rubidium cerium gold telluride (RbCeAuTe₃) (No. 63) by r2SCAN+rVV10 -> electron DOS effective mass 33 m0, effective density of states in the conduction band at 300 K 4.9e+21 per cm³, gap to the next-higher conduction band 0.00 eV, hole effective mass mh* 1.1 m0, mdh* 2.3 m0, effective density of states in the valence band at 300 K 8.5e+19 per cm³